1. CaAuIn(100) surface (space group Pnma), film 3.6 angstroms in thickness: v2-sregTM (remark: doubtful) DOS near E$_{F}$ (about ±0.2 eV) 0.600 states/eV per atom